| crystal | symmetry | system | theory | electron affinity χ [eV] |
|---|---|---|---|---|
| InClBr2 | P1 | 2D slab, 1L | HSE06+D3 | 3.84 |